First-principles data

We ran evGW0@r2SCAN on lithium thioantimonate [I4̄2m] and found that its computed widest gap near the Fermi level is 4.389 eV and its computed gap between filled and empty levels is 4.389 eV.
When ScZrRuIr [F-43m] is calculated with optB88-vdW, the bulk modulus is 180 GPa.
We ran r²SCAN on germanium incorporated on the niobium sublattice in palmierite-type Ba₃Nb₂O₈ (substitution level 1/4) and found that its net spin moment of the cell is 1 μB and its largest spin moment on one atom is 0.350 μB.
We ran GGA-PBEsol on NbVO5 [P4/nmm] and found that its shear modulus (Hill average) is 47.13 GPa, its Young's modulus (Hill average) is 121.3 GPa, its elastic constant C11 is 230.0 GPa, its elastic constant C12 is 62.46 GPa and its elastic constant C13 is 53.67 GPa.
When Fe₄NiPt₅Cu₂ [I4/mmm] is calculated with EAM (force field), the shear modulus (Hill average) is 38.92 GPa, the Young's modulus (Hill average) is 109.0 GPa, the highest zone-centre vibration of the computed cell is 262.3 cm⁻¹, the energy of mixing from Fe2Ni3Cu and Fe2Pt3Cu in the P4/mmm structure is 2.356 meV/atom, the Poisson's ratio (Hill average) is 0.401 and the longitudinal speed of sound in a polycrystal is 3.902 km/s.
We ran BEEF-vdW on Pd₂Cu₇AlSn₂ [Imm2] (remark: doubtful: it includes the strain energy of another functional's geometry) and found that its energy of mixing from Pd2Cu7Sn3 and Pd2Cu7Al3 in the Imm2 structure is 3.828 meV/atom.
We ran r²SCAN on Ti₃InAl₂(110) surface [P4/mmm] (film 8.1 angstroms in thickness) and found that its surface energy is 1.65 J/m2.
We ran HSE on Hf₂WIrO₈(100) surface [Cmm2] (film 10.2 angstroms in thickness) (remark: doubtful: the run may have ended in a false, metastable or unconverged electronic or spin state) and found that its density of states within about 0.2 eV of the Fermi level is 0.298 states/eV per atom.
We ran GW (G0W0 from HSE06) on CaB₂SiO₆ [R3̄] and found that its computed widest gap near the Fermi level is 9.231 eV and its computed gap between filled and empty levels is 9.231 eV.
When Ba₆Au₃SbAs₂ [Immm] is calculated with r²SCAN, the formation energy is -1.13 eV/atom.
When As substituting for Sn in stannite Cu2CdSnS4 [I-42m] (1 in 4) is calculated with HSE (remark: doubtful: it includes the strain energy of another functional's geometry), the substitution energy is 2.09 eV.
When the (010) surface of TiMoAl2 [Imm2] (6.3 Å film) is calculated with HSE03, the work function is 4.31 eV.
When Cd₂ZnTe₃ [C2] is calculated with bond-order (force field), the volume is 31.7 Å³/atom.
We ran DFT-LDA on RbNaCdO₂(001) surface [C2/c] (film 9.6 angstroms in thickness) (remark: doubtful: it includes the strain energy of another functional's geometry) and found that its surface energy is 0.65 J/m2.
We ran GGA-PBEsol on Ru₆Ge₂Si [P6̄2m] and found that its volume is 13.4 Å³/atom.
We ran optB86b-vdW on a neutral palladium-site vacancy in ScHfPtPd [F4̄3m] (32-atom cell, μ_i = μ_i(pure element)) (remark: doubtful: it includes the strain energy of another functional's geometry) and found that its formation energy is 2.02 eV.
We ran r²SCAN on a neutral platinum-site vacancy (next to 6 Co, 2 Ni and 4 Pt) in Co₅Pt₆Ni [Immm] (36-atom simulation cell) and found that its density of states within about 0.4 eV of the Fermi level is 0.835 states/eV per atom, its spin polarisation near the Fermi level is -60.31 %, its net spin moment of the cell is 40.92 μB and its largest spin moment on one atom is 2.259 μB.
We ran HSE on mercury(II) oxide [P3₂21] and found that its computed widest gap near the Fermi level is 2.417 eV and its computed gap between filled and empty levels is 2.417 eV. When HgO (Pnma) is measured, the band gap is 2.2 eV.
We ran PBEsol+DMFT on HfVSe₃Te [Pm] and found that its computed band gap is 0.00 eV.
We ran rMS-RPBEl on Sr₅SSe₄(100) surface [I4/mmm] (film 4.4 angstroms in thickness) (remark: doubtful: it includes the strain energy of another functional's geometry) and found that its surface energy is 0.55 J/m2.
We ran r²SCAN on iron incorporated on the manganese sublattice in V₂MoMn [P4/mmm] (substitution level 1/8) and found that its substitution energy is 0.21 eV.
When neutral bismuth on the copper site (6-fold site) in Cu₇BiO₁₂ [Im3̄] (40-atom cell, μ_i = μ_i(pure element)) is calculated with MACE-MPA-0 (machine-learned potential), the formation energy is -0.93 eV.
When ScNbCo₂(110) surface [P4/mmm] (film 6.4 angstroms in thickness) is calculated with PBEsol+SOC, the work function is 3.95 eV.
When HfTiGa₂ [P4/mmm] is calculated with GGA-PBEsol, the density of states within about 0.4 eV of the Fermi level is 0.680 states/eV per atom.
We ran GGA-PBEsol on MnNi3 [I4/mmm] and found that its net magnetic moment is 1.10 μB/atom. Experiment gives MnNi3 (phase not stated) a saturation moment per atom of 1.02 μB.
We ran HSE on CaFeNiSi₂ [I4̄m2] (remark: doubtful: it includes the strain energy of another functional's geometry) and found that its formation energy is -0.30 eV/atom.
When the (110) surface of gamma-CuI [F-43m] (6.3 Å film) is calculated with r²SCAN, the electron affinity is 3.80 eV. Experimentally, CuI (F-43m) has an electron affinity of 2.1 eV.
We ran HSE on Ag₂GeS₂Te(010) surface [Imm2] (film 11.9 angstroms in thickness) and found that its electron affinity is 4.42 eV.
We ran GGA-PBEsol on Zr substituting for Nb (8-fold site) in Nb5W4 [I4/mmm] (1 in 15) and found that its density of states within about 0.4 eV of the Fermi level is 0.813 states/eV per atom.
We ran r²SCAN on MgHg₃ZnTe₅ [R3m] and found that its formation energy is -0.43 eV/atom.
We ran PET-OMat-S (machine-learned potential) on sodium incorporated on the gallium sublattice (site 1 of 3) in Ga₇Te₁₀ [R32] (substitution level 1/14) and found that its substitution energy is 0.16 eV.
We ran HSE on a neutral Si-on-Ge antisite in GeSiN2O [Pmm2] (40-atom cell, from the pure elements) and found that its formation energy is -2.87 eV.